[r²SCAN] 3C-silicon carbide [F4̄3m], substitutional Co impurity at the Si site, total spin moment of 4 μB in the -1 charge state and 3 μB in the -2 charge state (remark: the spin is unsure; this method missed its lab check): transition level above valence band (-1/-2) = 1.71 eV, transition level below conduction band (-1/-2) = 0.01 eV
[HSE] defect complex V_O + 2 H near the heterointerface of an amorphous HfO₂ film on amorphous SiO₂, 1.5 angstroms inside the SiO₂ (amorphous) from interface 1 (remark: one site in one model; the passivant doesn't stay bonded at the defect; includes a wider rearrangement of the stack; an unsure charge correction; its depth differs with its charge; this method missed its lab check): transition level above valence band of amorphous HfO2 (+4/+2) = 2.51 eV
[r2SCAN+rVV10] one Br atom on free-standing monolayer h-BN with a mono-H-terminated tetravacancy (one N and its three neighbours removed, 6 terminated rim atoms), transition-state structure for through-plane transport: deformation energy of the sheet = 1.04 eV, net spin moment = 1 μB
[PBEsol on HSE06 geometries] corundum (alumina), substitutional C impurity at the Al site complexed with a substitutional C impurity at the O site, charge state 0, total spin 1/2, approximate point group C1: net spin on all the Al atoms = 0.09 electrons, net spin on all the C atoms = 0.65 electrons, net spin on all the O atoms = 0.26 electrons
[HSE06 on r2SCAN+rVV10 geometries] bilayer of MoSiGeN4 (N-Si-N-Mo-N-Ge-N from the bottom) on MoSi2N4 in AbBcBbA CbBaBbC stacking, stacking notation starts at the bottom, capitals mark anions, common in-plane lattice imposed on the layers (remark: not checked against measurements): valence band maximum relative to the vacuum above (at Γ) = -6.307 eV, share of the valence band maximum on layer 1 from the bottom = 20 %, share of the valence band maximum on layer 2 from the bottom = 80 %, conduction band minimum relative to the vacuum above (at K) = -4.212 eV, share of the conduction band minimum on layer 1 from the bottom = 0.00 %, share of the conduction band minimum on layer 2 from the bottom = 100 %
[harmonic transition-state theory on r2SCAN+rVV10//rev-vdW-DF2] reaction Ni(CH2CHCH2)(Cp)* → Ni(CH2CHCH)(Cp)* + H* on Ni-terminated δ-Ni2Si(100) (axes b < a < c) precovered with 7.6 H per nm², surface cell area 1.05 nm² (remark: the same calculation in rev-vdW-DF2 missed its lab check on clean surfaces' barriers; the layer rearranges into a higher form than its reference, and a lower one may exist; an adsorbate's ring lies on the surface, and has nearly left its metal; the barrier may be too high, as the path starts above the reactants' lowest state; may be too fast, as any rise to the separated fragments isn't counted): log10 of the forward rate constant in s⁻¹ (200 °C) = 3.3, log10 of the forward rate constant in s⁻¹ (300 °C) = 5.0, log10 of the forward rate constant in s⁻¹ (400 °C) = 6.2
[GGA-PBEsol] bare GaAs(110), band of the antisymmetric deformation of CH3 bonded to N (3 modes per cell) at the reacting site after the step SiMe3(NMe2) → SiMe3* + NMe2*, 1.4 nm² cell (remark: the product may have lower forms): harmonic wavenumber (intensity-weighted mean) = 1422 cm-1
[r2SCAN ΔSCF] monoclinic ZrO2 [P21/c], Nb on Zr's site next to interstitial H, charge 0, atom: O with 1 Nb at 1.96 Å and 2 Zr at 2.11 to 2.22 Å, 2.0 Å from the defect (remark: such values missed their lab check): core-level O 1s binding-energy shift (relative to the same site in the perfect crystal) = 0.29 eV, core-level O 1s binding-energy shift (relative to the mean over O's sites in the perfect crystal) = 0.07 eV, initial-state part of the O 1s shift (relative to the same site in the perfect crystal) = 0.46 eV, final-state (screening) part of the O 1s shift (relative to the same site in the perfect crystal) = -0.17 eV
[r2SCAN with a full core hole] amorphous Ga-Zn-O with Ga:Zn = 2:1, O atom (neighbours Ga at 1.87 Å (which has 4 O), Ga at 1.89 Å (4 O), Ga at 2.15 Å (5 O)), no defects, quench #5, broadening = 1 eV, energy calibrated to expt. ZnO peak (remark: not checked against measurements; a learned potential made the glass): peak cross-section of the O K-edge absorption (1st of 2 peaks) = 1.23 Mb, peak cross-section of the O K-edge absorption (2nd of 2 peaks) = 0.92 Mb
[RPBE on r2SCAN geometries] platinum dialuminide (PtAl₂) [Fm3̄m], Be diffusion via vacancies, substitutional on the Al site, paired with V_Al (remark: not checked against measurements): solute-vacancy binding energy (positive if they attract) = 0.01 eV
[transition-state theory on r2SCAN+rVV10] hydroxylated monoclinic HfO2(001), with 7.6 bridging OH per nm², reaction O-H* + O-SiH2(NEt2)* → (O)2SiH2* + HNEt2 (later ligand exchange; following O-H* + SiH2(NEt2)2 → O-SiH2(NEt2)* + HNEt2; the grafted Si is bonded to one O of the surface), 1.06 nm² cell (remark: this method missed its lab check on barriers): log10 of the rate constant of crossing the barrier in s⁻¹ (100 °C) = 0.5, log10 of the rate constant of crossing the barrier in s⁻¹ (200 °C) = 3.0, log10 of the rate constant of crossing the barrier in s⁻¹ (300 °C) = 4.7, log10 of the rate constant of crossing the barrier in s⁻¹ (400 °C) = 5.9
[PBEsol on r2SCAN+rVV10 geometries] slab model of the orthorhombic Pca21 Hf₀.₅Zr₀.₅O₂ (101) surface (free-standing, 8 cation layers), spontaneous polarization along c, Hf/Zr/Hf/Zr plane sequence, 3 H₂O/37 Å² adsorbed on each face, 1 H⁺/37 Å² shifted from the + face to the − face (remark: not checked against measurements): energy relative to the bulk monoclinic (P21/c) phase and free H2O at 0 K = -0.4 meV per cation
[r²SCAN] amorphous In-Zn-O with In:Zn = 5:1, Zn atom (bonded to 4 O; 2.36 Å from the defect) (the higher in shift of 2 such) at an O vacancy holding two H (charge +2; as one H on metal and a hydroxyl; the missing O was bonded to 3 In; nearest metals In at 2.0 Å, In at 2.1 Å, In at 2.3 Å, Zn at 3.4 Å and In at 3.6 Å) (remark: not checked against measurements; a learned potential made the glass; without the cell's charged background, about 0.2 eV higher per unit of positive charge; with the core hole its sign may differ): initial-state Zn 1s binding-energy shift (relative to its element's mean in the defect-free film) = 0.64 eV, initial-state Zn 1s binding-energy shift (relative to the same atom without the defect) = 0.59 eV
[r²SCAN] Ag [Fm-3m], Os on Ag's site at the intrinsic stacking fault on (111): Bader charge of Os (on the site nearest the fault plane) = -0.23 e, distance from Os to its nearest atom (on the site nearest the fault plane) = 2.858 Å, Bader charge of Os (far from the fault) = -0.21 e, distance from Os to its nearest atom (far from the fault) = 2.86 Å, relaxation volume (far from the fault) = -4.2 Å³
[HSE06 on r2SCAN geometries] amorphous In-Zn oxide (In:Zn = 1:3), Zn atom (bonded to 4 O; 3.61 Å from the defect) at interstitial H (charge +1; as a hydroxyl; nearest metals Zn at 2.4 Å, Zn at 2.4 Å, Zn at 2.6 Å, In at 2.6 Å and In at 2.9 Å) (remark: such values missed their lab check; a learned potential made the glass): quadrupole coupling C_Q of ⁶⁷Zn = 23.7 MHz
[a mean-field microkinetic model on r2SCAN+rVV10//rev-vdW-DF2 (worse than guessing on published processes)] Ru(CH₂CHCHCH₂)(CO)₃/HCHO thermal ALD process for Ru on Ru(0001), doses: 10 Pa for 2 s then 100 Pa for 10 s, with 5 s purges (remark: this model missed its lab check; the precursor already loosens a ligand as it lands; the model has no sink for the precursor's carbon, so any that stays limits growth; no growth of Ru, with solid C favoured; that may be false, as this functional puts deposition too far uphill): net Ru growth per cycle (100 °C) = 0.00 atoms/nm², net Ru growth per cycle (300 °C) = 0.0086 atoms/nm², net Ru growth per cycle (400 °C) = 0.11 atoms/nm²
[r²SCAN] Ba-doped polar orthorhombic Hf₀.₇₅Zr₀.₂₅O₂ (Pca2₁) with Ba on 3.12% of cation sites and charge-compensating vacancies on 1.56% of O sites, fully relaxed, one Hf₂₃Zr₈BaO₆₃ SQS, uniform switching through the tetragonal P4_2/nmc structure (remark: the same calculation in r2SCAN+rVV10 missed its lab check; real films switch at far lower fields): intrinsic coercive field from the path's steepest slope (forward) = 13.5 MV/cm, intrinsic coercive field from the path's steepest slope (backward) = 7.8 MV/cm
[HSE06 on r2SCAN geometries] amorphous 3:2:1 indium-gallium-zinc oxide, H atom (neighbours In at 1.83 Å (which has 4 O), In at 2.11 Å (4 O), In at 2.37 Å (6 O); nearest O at 2.43 and 2.54 Å) at an O vacancy holding one H (charge -1; as H on metal; the missing O was bonded to 2 In and 1 Ga; nearest metals Ga at 1.7 Å, In at 1.8 Å, In at 2.2 Å, Ga at 3.1 Å and Ga at 3.4 Å) (remark: such values missed their lab check, which had only other elements; a learned potential made the glass; it may ionize in a larger cell; metals trap two of the electrons, and in HSE06 such forms are almost never as stable as charge +1): quadrupole coupling C_Q of ²H = 0.048 MHz, field-gradient asymmetry η = 0.26
[r2SCAN+rVV10] β-Si₃N₄(0001) with a mixed termination of 6.0 NH₂ nm⁻² and 6.0 NH nm⁻², etch step (*N)2(*NH)Sn(NH2) + HCl(g) → (*N)2(*NH)SnCl + NH3(g) (HCl replacing NH2; Sn in place of the reacting Si atom), 1.50 nm² surface cell (remark: this method missed its lab check on barriers; a higher saddle may lie on the way; the saddle covers only a later part of the step): activation barrier (from the start of the path) = 0.25 eV, transition-state energy (relative to the separated reactants) = -0.94 eV
[HSE06 on r2SCAN geometries] amorphous 1:2:1 indium-gallium-zinc oxide, O atom (bonded to 2 Ga and 1 Zn; 2.81 Å from the defect) at interstitial H (charge -1; as H on metal; nearest metals Zn at 1.6 Å, Ga at 1.9 Å, Ga at 3.0 Å, Ga at 3.1 Å and Ga at 3.2 Å) (remark: such values missed their lab check; a learned potential made the glass; usually not the lowest form at this charge): quadrupole coupling C_Q of ¹⁷O = 5.28 MHz
[LC-ωPBE-D3(BJ)/SMD//B3LYP-D4] Si–Ge oxidation by H₂SO₅(aq) in SiGe modeled as the SiH(GeH₃)₂-GeH₃ cluster, 3 more explicit waters, c(etchant) = 1 mol/L, etchant preassembled, oxidation in one step (remark: this method missed its lab check; the change with temperature is unreliable; ωB97M-V's barriers for Ge and SiGe are far above those from measured etch rates): log10 of the Eyring rate per bond in s⁻¹ (80 °C, 1 mol/L of preassociated etchant) = -12.2, log10 of the Eyring rate per bond in s⁻¹ (130 °C, 1 mol/L of preassociated etchant) = -10.3
[r²SCAN] polar orthorhombic (Pca21) Hf0.75Zr0.25O2 with Ca on 6.25% of the cation sites and compensating vacancies on 3.12% of the O sites, stress-free, one quasi-random Hf23Zr7Ca2O62 cell (remark: not checked against measurements): mean optical permittivity = 4.65
[r2SCAN + T-matrix and Boltzmann transport] beta-Ga2O3 [C2/m], W on Ga's site, octahedral Ga site, charge +2, 1 unpaired electron, no free-carrier scattering, 1e20 defects/cm³, averaged over directions (remark: this method missed its lab check on dopants that give free carriers; the defect's scattering is probably a little low; leaves out scattering by the defect's spin or reorientation; probably a little high, from the phonon mesh): reduction of the lattice thermal conductivity at 300 K = 23 %, added thermal resistivity at 300 K = 16 m K/kW
[DD-PBE0 on HSE06 geometries] zincblende Si₀.₅Ge₀.₅, substitutional P impurity at the Ge site complexed with a substitutional Sb impurity at the Si site, an ordered alloy, charge +1, spin 1/2, about C3v symmetry, nucleus: Si with 4 Ge at 2.39 to 2.40 Å, 9.64 Å from the atom with the most spin, mean of 3 alike (remark: rough, as it's sensitive to the k-mesh; the isotropic part lacks core polarization): isotropic ²⁹Si hyperfine coupling a = -18.4 MHz, axial ²⁹Si hyperfine coupling b (A∥ = a + 2b) = -0.24 MHz
[harmonic transition-state theory on optB88-vdW//rev-vdW-DF2] the reaction cyclo[CH(SiI2)CHCHCHCH]* → cyclo[CH(SiI)CHCHCHCH]* + I* on Si-terminated Mo5Si3(110) (remark: the same calculation in rev-vdW-DF2 missed its lab check on barriers; only an estimate, as no saddle converged): log10 of the forward rate constant in s⁻¹ (200 °C) = 10.3, log10 of the forward rate constant in s⁻¹ (300 °C) = 10.6, log10 of the forward rate constant in s⁻¹ (400 °C) = 10.9
[r2SCAN+rVV10] EtNH2 adsorbed on Si(111), with one H on each top Si atom, undissociated, 0.87 molecules/nm²: deformation energy of the surface = 0.01 eV, deformation energy of the adsorbate = 0.00 eV, interaction energy of the deformed adsorbate and surface = -0.24 eV, nonlocal dispersion term of the adsorption energy = -0.17 eV
[r2SCAN+rVV10] adsorbate-free Co (0001) facet, C atom (bonded to H, 2 C and Mg; one of 3 alike) of intact adsorbed MgCp2, adsorbed at a surface density of 1.19 × 10¹⁴ per cm² (remark: partly dissociated, with a bond stretched by over 18%; at best metastable, as a reacted form is lower): bond length C-H = 1.08 Å, shortest bond length C-C = 1.39 Å, longest bond length C-C = 1.43 Å, bond length C-Mg = 2.43 Å, height above the adsorbate-free surface's top heavy atom = 3.7 Å
[DD-r2SCAN] cadmium telluride (CdTe), substitutional Sb impurity at the Cd site, total spin moment of 1 μB in the +2 charge state and 0 μB in the +1 charge state (remark: such values missed their lab check): relaxation energy (charge +2, from the geometry of charge +1) = 0.21 eV, Huang Rhys factor (charge +2, from the geometry of charge +1) = 16, effective phonon energy (charge +2, along the +2/+1 configuration coordinate) = 12 meV, relaxation energy (charge +1, from the geometry of charge +2) = 0.24 eV, Huang Rhys factor (charge +1, from the geometry of charge +2) = 17, effective phonon energy (charge +1, along the +2/+1 configuration coordinate) = 13 meV
[ωB97M-V/SMD//B3LYP-D4] aqueous cleavage of the Si-Si bond of SiH-Si at a corner of a ten-atom cage cut from silicon and capped with H, as on a (111) face (a cluster model of silicon) by F⁻ with NH4⁺, 3 additional explicit water molecules, 1 M preassociated etchant, direct pathway without adduct formation (remark: this method missed its lab check; rough, as its top isn't a saddle; B3LYP-D4 and ωB97M-V disagree, so the saddle may be misplaced): gas-phase electronic part of the Gibbs energy barrier at 25 °C = 53.1 kJ/mol, continuum solvation part of the Gibbs energy barrier at 25 °C = 1.3 kJ/mol, zero-point part of the Gibbs energy barrier at 25 °C = 3.0 kJ/mol, thermal enthalpy part of the Gibbs energy barrier at 25 °C = 2.7 kJ/mol, entropic (-TΔS) part of the Gibbs energy barrier at 25 °C = 50.2 kJ/mol
[transition-state theory on RPBE with r2SCAN+rVV10's prefactor] a single Ta adatom on Pt(111) under 1.5% of biaxial compression (remark: not checked against measurements; only a scale, as the barrier is under 3 kT): rate per path of hopping in the easiest direction (400 °C) = 2.3e+11 s⁻¹
[r²SCAN] cadmium selenide (CdSe) [P6₃mc], hexagonal wurtzite, tensile loading parallel to [101̄0], cell otherwise free to deform: distance between the Cd-Se neighbours that the load stretches most (at 12.5% tensile strain) = 2.772 Å, distance between the Cd-Se neighbours that the load stretches most (at 15% tensile strain) = 2.816 Å, distance between the Cd-Se neighbours that the load stretches most (at 17.5% tensile strain) = 2.869 Å, distance between the Cd-Se neighbours that the load stretches most (at 19.3% tensile strain) = 2.939 Å, distance between the Cd-Se neighbours that the load stretches most (at 20% tensile strain) = 2.971 Å, distance between the Cd-Se neighbours that the load stretches most (at 20.6% tensile strain) = 3.000 Å
[r²SCAN] Mg at the Σ19 (331)[1-10] symmetric tilt grain boundary in fcc Cu, substituting for Cu 1.8 Å from the boundary plane, one solute atom per 1.11 nm² (remark: this method missed its lab check): segregation energy from a substitutional site in bulk Cu (negative if bound) = -0.07 eV